Relaxed structures from a DFT study of an adlayer of CuCp on Al/Cu-terminated θ-CuAl2(101)

They can include metastable forms and reference structures, such as a clean host or a free molecule. Learned potentials proposed many of the starting structures, and made any amorphous part.

A slab (Al64C30Cu38H30), relaxed in rev-vdW-DF2 with the first 40 atoms held:
162
Lattice="14.366 0 0 -5.9777 13.0633 0 0 0 25" pbc="T T F"
Al 4.841 0.175 6
Al 9.481 1.808 6
Al -0.245 3.441 6
Al 4.395 5.074 6
Al 9.035 6.707 6
Al -0.691 8.339 6
Al 3.949 9.972 6
Al 8.589 11.605 6
Cu 0.677 1.055 6.348
Cu 5.317 2.688 6.348
Cu 9.958 4.321 6.348
Cu 0.232 5.954 6.348
Cu 4.872 7.587 6.348
Cu 9.512 9.22 6.348
Cu -0.214 10.852 6.348
Cu 4.426 12.485 6.348
Al 12.49 0.901 6.696
Al 2.764 2.534 6.696
Al 7.404 4.167 6.696
Al -2.322 5.8 6.696
Al 2.318 7.433 6.696
Al 6.958 9.066 6.696
Al -2.768 10.699 6.696
Al 1.872 12.332 6.696
Al 7.045 1.556 7.896
Al 11.685 3.189 7.896
Al 1.959 4.822 7.896
Al 6.599 6.455 7.896
Al -3.127 8.088 7.896
Al 1.513 9.721 7.896
Al 6.153 11.353 7.896
Al -3.573 12.986 7.896
Cu 4.492 1.402 8.244
Cu 9.132 3.035 8.244
Cu -0.594 4.668 8.244
Cu 4.046 6.301 8.244
Cu 8.686 7.934 8.244
Cu -1.04 9.567 8.244
Cu 3.6 11.2 8.244
Cu 8.24 12.833 8.244
Al 10.02 0.644 8.606
Al 0.321 2.293 8.577
Al 4.912 3.917 8.599
Al 9.62 5.552 8.598
Al -0.152 7.175 8.606
Al 4.516 8.825 8.577
Al 9.106 10.448 8.599
Al -0.552 12.084 8.598
Al 12.473 0.897 9.746
Al 7.366 4.159 9.681
Al 2.301 7.429 9.746
Al -2.806 10.691 9.681
Al 2.748 2.472 9.784
Al -2.307 5.74 9.812
Al 6.942 9.003 9.784
Al 1.887 12.271 9.812
Cu 3.644 0.103 10.117
Cu -1.423 3.339 10.139
Cu 7.838 6.635 10.117
Cu 2.771 9.871 10.139
Cu 3.146 5.04 10.24
Cu 7.34 11.571 10.239
Al 1.098 0.054 10.33
Cu 8.249 1.782 10.26
Al 10.453 3.177 10.298
Al 5.292 6.586 10.33
Cu -1.923 8.314 10.261
Al 0.281 9.708 10.298
Al 5.702 1.48 10.507
Al 9.896 8.012 10.507
Al 0.612 4.693 10.555
Al 4.806 11.225 10.555
Al 9.988 0.565 11.549
Al 4.873 3.877 11.543
Al -0.184 7.096 11.548
Al 9.067 10.409 11.544
Al 9.456 5.459 11.658
Al -0.715 11.99 11.657
Cu 6.941 5.28 11.93
Cu -3.231 11.811 11.93
Al 0.078 2.281 12.013
Al 4.273 8.812 12.013
Cu 7.408 0.307 12.071
Cu 11.984 1.997 12.058
Cu 2.329 3.537 12.053
Cu -2.764 6.839 12.071
Cu 1.812 8.529 12.058
Cu 6.523 10.069 12.053
Al 2.699 1.155 12.343
Al 7.197 2.915 12.324
Al 11.975 4.435 12.303
Al 2.225 6.158 12.344
Al 6.893 7.686 12.343
Al -2.975 9.446 12.324
Al 1.803 10.966 12.302
Al 6.42 12.689 12.343
Cu 9.714 3.031 12.576
Cu -0.458 9.563 12.576
Cu 4.78 6.296 12.677
Cu -5.391 12.829 12.678
Cu 12.906 3.104 14.092
Cu 2.737 9.635 14.091
H 6.181 0.514 14.391
C 8.414 0.632 14.412
C 7.091 1.114 14.356
C 2.268 5.685 14.442
H -1.46 6.122 14.432
H 10.376 7.046 14.392
C -1.757 7.165 14.412
C -3.08 7.646 14.357
C 6.462 12.217 14.442
H 2.733 12.652 14.432
C 7.129 2.551 14.457
H 1.45 3.597 14.501
C 2.322 4.246 14.487
C -3.042 9.084 14.457
H 5.645 10.128 14.501
C 6.517 10.777 14.487
C 9.292 1.74 14.58
C 8.52 2.921 14.62
C 3.637 6.148 14.614
C -0.879 8.273 14.579
C -1.652 9.454 14.62
C 7.831 12.68 14.614
H 4 2.819 14.719
C 3.655 3.849 14.655
C 4.465 5.014 14.743
H 8.196 9.352 14.72
C 7.85 10.382 14.656
C 8.66 11.547 14.744
H 10.361 1.683 14.765
H 6.293 3.162 14.786
H 1.404 6.272 14.761
H 0.19 8.216 14.764
H -3.878 9.694 14.786
H 5.598 12.803 14.761
H -0.287 0.642 14.851
H 8.873 3.914 14.895
H 3.908 7.173 14.85
H -1.298 10.447 14.895
H 5.531 5.052 14.958
H -4.64 11.585 14.958
H -0.123 4.969 15.71
H 4.07 11.5 15.708
C -0.851 4.175 15.854
C 3.344 10.706 15.853
H 0.457 2.35 16.029
C -0.543 2.781 16.016
H 4.653 8.882 16.029
C 3.653 9.312 16.016
H 11.591 5.289 16.142
H 1.419 11.817 16.142
C 12.131 4.345 16.154
C 1.96 10.874 16.154
C 12.62 2.123 16.416
C 2.451 8.653 16.417
C 11.597 3.089 16.51
C 1.428 9.617 16.511
H 12.525 1.065 16.651
H 2.357 7.595 16.653
H 10.567 2.896 16.799
H 0.398 9.424 16.801

A slab (Al64C35Cu39H35), relaxed in rev-vdW-DF2 with the first 40 atoms held:
173
Lattice="14.366 0 0 -5.9777 13.0633 0 0 0 25" pbc="T T F"
Al 4.841 0.175 6
Al 9.481 1.808 6
Al -0.245 3.441 6
Al 4.395 5.074 6
Al 9.035 6.707 6
Al -0.691 8.339 6
Al 3.949 9.972 6
Al 8.589 11.605 6
Cu 0.677 1.055 6.348
Cu 5.317 2.688 6.348
Cu 9.958 4.321 6.348
Cu 0.232 5.954 6.348
Cu 4.872 7.587 6.348
Cu 9.512 9.22 6.348
Cu -0.214 10.852 6.348
Cu 4.426 12.485 6.348
Al 12.49 0.901 6.696
Al 2.764 2.534 6.696
Al 7.404 4.167 6.696
Al -2.322 5.8 6.696
Al 2.318 7.433 6.696
Al 6.958 9.066 6.696
Al -2.768 10.699 6.696
Al 1.872 12.332 6.696
Al 7.045 1.556 7.896
Al 11.685 3.189 7.896
Al 1.959 4.822 7.896
Al 6.599 6.455 7.896
Al -3.127 8.088 7.896
Al 1.513 9.721 7.896
Al 6.153 11.353 7.896
Al -3.573 12.986 7.896
Cu 4.492 1.402 8.244
Cu 9.132 3.035 8.244
Cu -0.594 4.668 8.244
Cu 4.046 6.301 8.244
Cu 8.686 7.934 8.244
Cu -1.04 9.567 8.244
Cu 3.6 11.2 8.244
Cu 8.24 12.833 8.244
Al 0.283 2.278 8.547
Al 10.02 0.644 8.608
Al 4.95 3.932 8.599
Al 9.559 5.538 8.578
Al -0.189 7.188 8.604
Al 4.536 8.822 8.623
Al 9.125 10.468 8.604
Al -0.589 12.082 8.607
Al 12.444 0.923 9.723
Al 2.735 2.482 9.672
Al -2.332 5.715 9.701
Al -2.769 10.668 9.736
Al 2.269 7.411 9.75
Al 6.988 9.035 9.812
Al 1.864 12.285 9.828
Al 7.396 4.112 9.851
Cu -1.444 3.317 10.086
Cu 8.295 1.757 10.167
Cu 7.814 6.586 10.16
Cu 2.738 9.938 10.152
Al 1.165 0.09 10.32
Cu 3.668 0.159 10.254
Al 5.824 1.509 10.306
Cu 3.176 5.023 10.254
Cu -1.916 8.246 10.299
Cu 7.375 11.65 10.329
Al 10.382 3.425 10.375
Al 0.782 4.669 10.435
Al 0.228 9.778 10.373
Al 5.247 6.476 10.482
Al 4.793 11.384 10.544
Al 9.937 7.838 10.583
Al 9.096 10.291 11.501
Al 4.865 3.874 11.561
Al -0.072 7.081 11.603
Al 4.383 8.794 11.647
Al 9.834 0.659 11.765
Al -0.795 11.947 11.823
Al 0.088 2.243 11.877
Cu 7.266 0.301 12.012
Cu 2.417 3.316 11.974
Cu -1.004 4.752 12.04
Cu -2.776 6.513 11.986
Cu 1.845 8.67 12.028
Cu -3.304 11.765 11.954
Cu 11.916 2.303 12.099
Cu 6.824 5.233 12.084
Cu 6.517 10.124 12.083
Al 9.259 5.608 12.253
Al 6.966 7.718 12.3
Al 6.308 12.899 12.3
Al 2.771 6.441 12.368
Al -2.917 9.362 12.431
Cu 4.818 1.542 12.487
Al 7.16 2.806 12.475
Cu -5.57 12.704 12.528
Cu 9.586 3.046 12.662
Cu -0.417 9.546 12.722
Al 1.703 11.08 12.838
Al 2.423 1.061 12.956
Al 11.458 4.402 13.523
Cu 8.512 1.191 13.923
H 4.305 5.279 14.031
Cu 7.627 6.338 14.137
H -0.969 7.447 14.152
C 3.525 6.014 14.252
H 10.734 7.672 14.259
C -2.948 8.51 14.431
H 5.516 10.196 14.405
C 6.367 10.873 14.359
C 6.294 12.318 14.371
H 5.479 0.78 14.506
H 1.707 4.703 14.529
C -1.492 8.354 14.453
H 8.075 9.467 14.543
C 7.713 10.492 14.487
C 7.652 12.791 14.533
C 8.51 11.671 14.589
C 4.511 1.255 14.673
C 2.192 5.658 14.724
H 4.761 7.834 14.698
H 5.427 12.9 14.681
H 13.892 0.756 14.758
H -0.357 5.383 14.761
C 3.819 7.306 14.826
H -4.794 11.701 14.812
C 3.298 0.504 14.942
H -2.75 12.481 14.877
H 0.23 2.812 15.139
C -1.03 4.625 15.147
C 4.328 2.55 15.235
H 5.059 3.356 15.202
H 1.838 10.15 15.15
C 1.973 11.229 15.172
C -0.969 9.349 15.298
C -3.237 9.581 15.345
H 4.188 11.336 15.315
C -0.724 3.279 15.381
C 3.237 11.847 15.363
C 11.971 4.851 15.549
C 1.719 6.706 15.509
H -0.105 12.01 15.497
C 0.966 12.191 15.499
C 2.418 1.367 15.644
C 2.727 7.709 15.58
H 0.076 9.444 15.578
H -4.235 9.914 15.615
C 9.008 0.132 15.732
C 7.579 0.336 15.822
C 3.052 2.62 15.805
H 7.334 3.874 15.819
H 9.663 5.203 15.82
H 11.566 5.839 15.774
C -2.047 10.102 15.836
C 7.448 4.952 15.916
C 8.688 5.655 15.896
H 1.44 1.087 16.034
C 12.508 2.65 15.956
H 0.752 6.752 16.005
H 9.772 0.807 16.122
C 11.49 3.595 16.077
C 6.411 5.901 16.089
C 8.414 7.047 16.052
H 9.156 7.835 16.14
H 7.084 1.224 16.216
H 12.43 1.605 16.248
H 5.349 5.688 16.159
C 7 7.195 16.16
H 2.662 8.628 16.16
H 2.616 3.492 16.288
H 6.469 8.132 16.314
H 10.506 3.422 16.509
H -1.952 10.933 16.533

A slab (Al64C35Cu39H35), relaxed in rev-vdW-DF2 with the first 40 atoms held:
173
Lattice="14.366 0 0 -5.9777 13.0633 0 0 0 25" pbc="T T F"
Al 4.841 0.175 6
Al 9.481 1.808 6
Al -0.245 3.441 6
Al 4.395 5.074 6
Al 9.035 6.707 6
Al -0.691 8.339 6
Al 3.949 9.972 6
Al 8.589 11.605 6
Cu 0.677 1.055 6.348
Cu 5.317 2.688 6.348
Cu 9.958 4.321 6.348
Cu 0.232 5.954 6.348
Cu 4.872 7.587 6.348
Cu 9.512 9.22 6.348
Cu -0.214 10.852 6.348
Cu 4.426 12.485 6.348
Al 12.49 0.901 6.696
Al 2.764 2.534 6.696
Al 7.404 4.167 6.696
Al -2.322 5.8 6.696
Al 2.318 7.433 6.696
Al 6.958 9.066 6.696
Al -2.768 10.699 6.696
Al 1.872 12.332 6.696
Al 7.045 1.556 7.896
Al 11.685 3.189 7.896
Al 1.959 4.822 7.896
Al 6.599 6.455 7.896
Al -3.127 8.088 7.896
Al 1.513 9.721 7.896
Al 6.153 11.353 7.896
Al -3.573 12.986 7.896
Cu 4.492 1.402 8.244
Cu 9.132 3.035 8.244
Cu -0.594 4.668 8.244
Cu 4.046 6.301 8.244
Cu 8.686 7.934 8.244
Cu -1.04 9.567 8.244
Cu 3.6 11.2 8.244
Cu 8.24 12.833 8.244
Al 10.021 0.64 8.601
Al 0.351 2.281 8.593
Al 4.913 3.913 8.595
Al 9.625 5.546 8.585
Al -0.148 7.171 8.616
Al 4.508 8.82 8.579
Al 9.136 10.437 8.615
Al -0.561 12.084 8.602
Al 12.479 0.877 9.72
Al 7.373 4.15 9.668
Al 2.293 7.44 9.738
Al -2.792 10.7 9.735
Al 2.762 2.487 9.775
Al -2.316 5.719 9.795
Al 6.938 8.99 9.775
Al 1.866 12.291 9.778
Cu 3.644 0.098 10.144
Cu -1.4 3.327 10.12
Cu 7.864 6.62 10.099
Cu 2.751 9.896 10.134
Cu 8.262 1.778 10.236
Cu 3.147 5.048 10.235
Cu -1.928 8.268 10.201
Cu 7.366 11.523 10.195
Al 10.462 3.151 10.294
Al 5.346 6.468 10.287
Al 0.24 9.719 10.376
Al -4.878 13.033 10.407
Al 5.705 1.481 10.517
Al 0.595 4.743 10.549
Al 9.899 8.032 10.526
Al 4.834 11.266 10.525
Al 10.024 0.548 11.545
Al 4.885 3.868 11.55
Al 9.477 5.418 11.62
Al -0.187 7.176 11.604
Al 4.412 8.717 11.644
Al 9.133 10.413 11.587
Al -0.674 12.015 11.733
Cu 6.952 5.273 11.921
Cu 12.022 1.976 12.001
Al 0.124 2.242 11.968
Cu 2.317 3.585 12.046
Cu -2.76 6.806 12.043
Cu 6.557 10.07 12.044
Cu 7.442 0.349 12.059
Cu 1.911 8.569 12.086
Cu -3.164 11.815 12.061
Al 2.826 1.237 12.297
Al 7.268 2.933 12.305
Al 12.022 4.409 12.277
Al 2.2 6.179 12.319
Al 6.944 7.669 12.286
Al -2.715 9.459 12.268
Al 1.978 11.048 12.28
Al 6.637 12.727 12.277
Cu 9.806 3.017 12.609
Cu 4.767 6.334 12.626
Cu -0.16 9.709 12.839
Cu -5.208 12.897 12.894
Cu 12.97 3 14.031
H 10.211 6.991 14.232
C -3.2 7.518 14.241
H 5.153 10.284 14.21
C 7.251 1.122 14.337
C -3.062 8.946 14.327
Cu 2.041 9.838 14.318
C 6.124 10.773 14.272
C 6.307 12.202 14.325
Cu -2.968 13.029 14.291
H 6.38 0.469 14.355
C 8.596 0.723 14.432
C 7.201 2.564 14.434
C 2.357 4.252 14.406
C 2.209 5.686 14.416
H 4.127 2.939 14.545
H 1.534 3.542 14.459
C 3.721 3.946 14.52
H -1.713 5.882 14.525
C -1.925 6.943 14.458
H -3.882 9.624 14.548
H 2.967 12.758 14.453
C 9.407 1.881 14.604
C 8.561 3.014 14.624
C 4.456 5.16 14.634
C 3.542 6.237 14.574
C -1.67 9.216 14.623
C 7.356 10.163 14.593
H 5.511 12.911 14.559
H 6.328 3.136 14.742
H 1.302 6.206 14.724
C -0.998 7.981 14.707
H 7.529 9.092 14.689
C 7.698 12.429 14.671
H 3.748 7.28 14.792
C 8.31 11.174 14.841
H 10.464 1.887 14.857
H 8.853 4.029 14.894
H 5.519 5.248 14.852
H 0.054 7.862 14.947
H -1.289 10.19 14.922
H 14.075 0.328 14.984
H -5.024 11.031 15.141
H -0.137 4.783 15.67
H 5.074 1.534 15.824
H 0.438 2.15 15.84
H -0.668 11.922 15.757
C -0.553 2.586 15.947
C -0.862 3.992 15.85
H 4.369 8.86 15.945
H 4.021 11.52 15.89
C -1.59 12.471 15.929
C 4.262 0.825 15.951
C 3.413 9.372 16.031
C 3.232 10.783 16.009
C 2.918 1.146 16.29
C 2.147 8.774 16.303
C 1.861 11.057 16.273
C -2.864 11.917 16.255
H 2.523 2.15 16.422
C 12.183 4.172 16.359
H 11.658 5.121 16.439
H 1.961 7.712 16.448
H -3.085 10.861 16.383
H 1.422 12.048 16.357
C 12.671 1.942 16.51
C 1.193 9.819 16.458
C -3.766 12.994 16.482
H 12.585 0.879 16.73
H 0.146 9.688 16.717
C 11.691 2.919 16.769
H -4.805 12.901 16.787
H 10.707 2.732 17.194

A slab (Al64C35Cu39H35), relaxed in rev-vdW-DF2 with the first 40 atoms held:
173
Lattice="14.366 0 0 -5.9777 13.0633 0 0 0 25" pbc="T T F"
Al 4.841 0.175 6
Al 9.481 1.808 6
Al -0.245 3.441 6
Al 4.395 5.074 6
Al 9.035 6.707 6
Al -0.691 8.339 6
Al 3.949 9.972 6
Al 8.589 11.605 6
Cu 0.677 1.055 6.348
Cu 5.317 2.688 6.348
Cu 9.958 4.321 6.348
Cu 0.232 5.954 6.348
Cu 4.872 7.587 6.348
Cu 9.512 9.22 6.348
Cu -0.214 10.852 6.348
Cu 4.426 12.485 6.348
Al 12.49 0.901 6.696
Al 2.764 2.534 6.696
Al 7.404 4.167 6.696
Al -2.322 5.8 6.696
Al 2.318 7.433 6.696
Al 6.958 9.066 6.696
Al -2.768 10.699 6.696
Al 1.872 12.332 6.696
Al 7.045 1.556 7.896
Al 11.685 3.189 7.896
Al 1.959 4.822 7.896
Al 6.599 6.455 7.896
Al -3.127 8.088 7.896
Al 1.513 9.721 7.896
Al 6.153 11.353 7.896
Al -3.573 12.986 7.896
Cu 4.492 1.402 8.244
Cu 9.132 3.035 8.244
Cu -0.594 4.668 8.244
Cu 4.046 6.301 8.244
Cu 8.686 7.934 8.244
Cu -1.04 9.567 8.244
Cu 3.6 11.2 8.244
Cu 8.24 12.833 8.244
Al 10.017 0.642 8.597
Al 0.352 2.286 8.598
Al 4.912 3.919 8.589
Al 9.62 5.549 8.587
Al -0.154 7.179 8.608
Al 4.506 8.828 8.576
Al 9.127 10.445 8.605
Al -0.553 12.092 8.598
Al 12.473 0.887 9.724
Al 7.365 4.151 9.669
Al 2.292 7.444 9.741
Al -2.788 10.705 9.739
Al 2.783 2.471 9.803
Al -2.311 5.738 9.796
Al 6.939 9.007 9.78
Al 1.884 12.269 9.811
Cu 3.66 0.075 10.145
Cu -1.412 3.329 10.113
Cu 7.837 6.63 10.101
Cu 2.749 9.879 10.147
Cu 8.238 1.769 10.243
Cu 3.155 5.053 10.246
Cu 7.339 11.572 10.25
Al 10.456 3.146 10.293
Al 5.293 6.585 10.307
Cu -1.922 8.326 10.269
Al 0.24 9.813 10.312
Al -4.838 13.052 10.316
Al 5.692 1.438 10.543
Al 0.619 4.706 10.539
Al 9.9 7.991 10.491
Al 4.795 11.212 10.539
Al 9.97 0.578 11.546
Al 4.909 3.874 11.513
Al -0.191 7.102 11.539
Al 9.052 10.38 11.538
Al 9.471 5.434 11.612
Cu 6.951 5.276 11.914
Cu 12.015 1.974 12.02
Al 0.108 2.279 11.952
Al 4.238 8.816 12.011
Cu -3.278 11.797 12.044
Cu 7.409 0.319 12.074
Cu 2.345 3.568 12.06
Cu -2.767 6.802 12.051
Cu 1.78 8.56 12.059
Cu 6.499 10.059 12.052
Al -0.839 12.135 12.062
Al 2.697 1.179 12.317
Al 7.253 2.919 12.314
Al 12.027 4.409 12.26
Al 2.214 6.194 12.322
Al 6.88 7.677 12.301
Al -3.001 9.41 12.323
Al 1.734 10.994 12.344
Al 6.338 12.662 12.328
Cu 9.794 3.075 12.6
Cu 4.774 6.311 12.635
Cu -0.488 9.561 12.578
Cu -5.494 12.832 12.615
Cu -1.36 3.046 14.027
Cu 2.63 9.67 14.14
Cu -2.401 12.912 14.129
C -3.118 7.468 14.297
H 6.516 0.42 14.42
C 8.722 0.74 14.446
C 7.366 1.097 14.377
C 7.268 2.537 14.446
H 4.109 2.857 14.45
H 1.526 3.551 14.421
C 2.374 4.23 14.363
C 2.272 5.67 14.412
H -1.526 5.915 14.415
H 10.33 6.883 14.351
C -1.801 6.964 14.369
C -3.057 8.904 14.406
H 5.434 10.149 14.419
C 6.348 10.735 14.383
C 6.393 12.177 14.415
H 3.128 12.787 14.441
C 3.73 3.875 14.452
C 7.66 10.245 14.506
C 9.498 1.925 14.592
C 8.619 3.033 14.608
C 4.503 5.061 14.599
C 3.626 6.167 14.58
C -0.908 8.055 14.551
C -1.655 9.246 14.576
H 7.942 9.194 14.555
C 8.542 11.347 14.627
C 7.792 12.537 14.573
H 0.164 7.988 14.715
H 14.117 0.468 14.845
H 10.56 1.962 14.816
H 6.385 3.078 14.783
H 5.57 5.111 14.808
H 1.393 6.205 14.772
H 3.872 7.191 14.844
H -3.881 9.513 14.772
H -4.753 11.307 14.794
H 5.577 12.809 14.77
H 8.88 4.056 14.877
H -1.295 10.233 14.852
H -0.065 4.832 15.642
H 5.226 1.507 15.839
C -0.789 4.042 15.824
H 4.211 11.43 15.844
C 4.411 0.797 15.923
H 0.515 2.202 15.858
C -0.478 2.639 15.946
C 3.424 10.688 15.923
C 3.613 9.276 16.038
H -0.498 11.883 15.957
C -1.433 12.435 15.986
H 4.576 8.768 16.079
C 2.039 10.956 16.099
H 1.592 11.946 16.099
C 3.051 1.116 16.187
H 2.644 2.122 16.244
C 12.248 4.224 16.309
C 2.333 8.69 16.287
C 1.375 9.728 16.334
C -2.722 11.899 16.289
H 11.72 5.174 16.364
C -3.628 12.976 16.421
C 12.743 1.999 16.505
H 2.142 7.636 16.474
H 0.313 9.6 16.526
H -2.948 10.849 16.455
H 12.662 0.94 16.741
C 11.756 2.976 16.735
H -4.684 12.892 16.664
H 10.766 2.792 17.149

A slab (Al64C40Cu40H40), relaxed in rev-vdW-DF2 with the first 40 atoms held:
184
Lattice="14.366 0 0 -5.9777 13.0633 0 0 0 25" pbc="T T F"
Al 4.841 0.175 6
Al 9.481 1.808 6
Al -0.245 3.441 6
Al 4.395 5.074 6
Al 9.035 6.707 6
Al -0.691 8.339 6
Al 3.949 9.972 6
Al 8.589 11.605 6
Cu 0.677 1.055 6.348
Cu 5.317 2.688 6.348
Cu 9.958 4.321 6.348
Cu 0.232 5.954 6.348
Cu 4.872 7.587 6.348
Cu 9.512 9.22 6.348
Cu -0.214 10.852 6.348
Cu 4.426 12.485 6.348
Al 12.49 0.901 6.696
Al 2.764 2.534 6.696
Al 7.404 4.167 6.696
Al -2.322 5.8 6.696
Al 2.318 7.433 6.696
Al 6.958 9.066 6.696
Al -2.768 10.699 6.696
Al 1.872 12.332 6.696
Al 7.045 1.556 7.896
Al 11.685 3.189 7.896
Al 1.959 4.822 7.896
Al 6.599 6.455 7.896
Al -3.127 8.088 7.896
Al 1.513 9.721 7.896
Al 6.153 11.353 7.896
Al -3.573 12.986 7.896
Cu 4.492 1.402 8.244
Cu 9.132 3.035 8.244
Cu -0.594 4.668 8.244
Cu 4.046 6.301 8.244
Cu 8.686 7.934 8.244
Cu -1.04 9.567 8.244
Cu 3.6 11.2 8.244
Cu 8.24 12.833 8.244
Al 10.012 0.65 8.594
Al 0.335 2.29 8.595
Al 4.926 3.916 8.594
Al 9.615 5.556 8.595
Al -0.159 7.181 8.594
Al 4.53 8.822 8.595
Al 9.12 10.447 8.594
Al -0.556 12.087 8.595
Al 12.461 0.904 9.723
Al 7.376 4.169 9.723
Al 2.29 7.435 9.723
Al -2.796 10.701 9.722
Al 2.773 2.472 9.802
Al -2.313 5.738 9.802
Al 6.967 9.004 9.802
Al 1.881 12.27 9.801
Cu 3.646 0.074 10.127
Cu -1.44 3.34 10.127
Cu 7.84 6.606 10.127
Cu 2.754 9.871 10.127
Cu 8.229 1.79 10.255
Al 10.409 3.257 10.299
Cu 3.142 5.055 10.254
Al 5.322 6.522 10.3
Cu -1.943 8.321 10.253
Al 0.236 9.787 10.3
Cu 7.337 11.587 10.254
Al -4.85 13.053 10.3
Al 5.687 1.422 10.523
Al 0.601 4.688 10.524
Al 9.881 7.954 10.524
Al 4.796 11.219 10.524
Al 9.959 0.58 11.513
Al 4.872 3.847 11.514
Al -0.213 7.113 11.514
Al 9.068 10.378 11.514
Cu 11.97 2.005 12.021
Al 0.053 2.291 11.981
Cu 6.885 5.27 12.021
Al 9.333 5.558 11.98
Cu 1.8 8.535 12.021
Al 4.249 8.824 11.98
Cu -3.286 11.802 12.021
Al -0.837 12.088 11.979
Cu 7.398 0.289 12.055
Cu 2.311 3.555 12.055
Cu -2.775 6.821 12.055
Cu 6.506 10.087 12.056
Al 2.644 1.166 12.296
Al 7.197 2.893 12.312
Al 11.922 4.432 12.296
Al 2.114 6.159 12.311
Al 6.838 7.698 12.295
Al -2.97 9.426 12.311
Al 1.754 10.964 12.295
Al 6.309 12.692 12.311
Cu 9.73 3.034 12.578
Cu 4.648 6.302 12.582
Cu -0.436 9.568 12.583
Cu -5.523 12.832 12.582
Cu 12.868 3.1 14.083
Cu 7.781 6.365 14.083
Cu 2.696 9.631 14.083
Cu -2.388 12.896 14.082
C 8.585 0.512 14.339
C 7.248 0.954 14.295
C 3.499 3.777 14.34
C 2.162 4.22 14.295
C -1.587 7.044 14.339
C -2.923 7.487 14.294
C 7.694 10.31 14.339
C 6.358 10.752 14.294
H 6.361 0.33 14.37
C 7.241 2.395 14.396
H 3.82 2.74 14.358
H 1.275 3.596 14.37
C 2.156 5.661 14.395
H -1.266 6.007 14.357
H 10.555 6.863 14.369
C -2.93 8.927 14.395
H 8.016 9.274 14.356
H 5.47 10.128 14.369
C 6.35 12.193 14.395
H 2.929 12.539 14.357
C 9.429 1.643 14.506
C 8.626 2.801 14.549
C 4.344 4.908 14.508
C 3.542 6.066 14.549
C -0.741 8.174 14.508
C -1.544 9.332 14.549
C 8.539 11.441 14.507
C 7.736 12.599 14.549
H 10.499 1.623 14.691
H 5.413 4.887 14.693
H 0.328 8.152 14.694
H -4.758 11.421 14.693
H 14.032 0.531 14.844
H 6.401 2.977 14.778
H 8.945 3.797 14.842
H 1.316 6.243 14.776
H 3.86 7.061 14.843
H -3.769 9.509 14.775
H -1.225 10.328 14.844
H 5.511 12.775 14.776
H 5.074 1.561 15.783
H -0.01 4.827 15.783
H 9.272 8.093 15.783
H 4.186 11.359 15.782
C 4.289 0.818 15.889
C -0.796 4.085 15.889
C 8.487 7.351 15.889
C 3.4 10.617 15.889
H 0.36 2.156 15.956
C -0.601 2.665 15.977
H 9.641 5.422 15.955
C 8.681 5.932 15.976
H 4.556 8.688 15.954
C 3.595 9.198 15.976
H -0.531 11.953 15.955
C -1.492 12.462 15.976
C 2.93 1.085 16.213
C 12.21 4.352 16.21
C 7.127 7.62 16.209
C 2.041 10.885 16.209
H 2.484 2.075 16.264
C 12.512 2.087 16.348
H 11.765 5.343 16.261
C 7.427 5.354 16.345
C 2.342 8.619 16.346
H 6.682 8.61 16.259
C -2.744 11.884 16.35
H 1.595 11.875 16.26
H 12.334 1.031 16.536
C 11.572 3.128 16.5
H 7.248 4.298 16.534
C 6.488 6.395 16.497
H 2.164 7.563 16.534
C 1.402 9.66 16.499
H -2.922 10.827 16.539
C -3.685 12.924 16.504
H 10.53 3.005 16.785
H 5.445 6.272 16.78
H 0.359 9.537 16.782
H -4.727 12.8 16.791
